Simulation summary

Formula; Space group; Case; Functional; Theoretical Eg^dir [eV]; expt.
InGa2AlO6; R3; -; r2SCAN meta-GGA; 3.484; -
tetragonal ZrO₂; P4₂/nmc; +2% equibiaxial strain in (110); HSE06@PBE; 6.062; ZrO2 (tetragonal, P42/nmc): smallest direct gap = 5.87 eV (film, nanostructure, 5 nm layers in Al2O3 nanolaminate, Al2O3 absorption subtracted, optical transmission and reflection)
berlinite AlPO₄; P3₁21; -1% equibiaxial strain in (0001); PBE+D3(BJ); 5.630; -
BaSnGe3O9; P-6c2; at 8 GPa; GGA-PBEsol; 3.426; -
tetragonal TaKF₆; P4₂/mcm; -; HSE06@PBE; 8.990; -
CuScCl2Br2; Cm; -; DFT-LDA; 0.665; -
elpasolite YNaRb₂F₆; -; -; GW (G0W0@PBE); 9.959; -
defect chalcopyrite Ga₂CdTe₄; I4̄; -; HSE06@PBE; 1.669; -